Calculated properties

According to SG4, Cs2GaI5K2 [C2, No. 5] (remark: doubtful: it includes the strain energy of another functional's geometry) has a K4GaI5–Cs4GaI5 mixing energy (I4 endmembers as reference) of 11.78 meV atom⁻¹.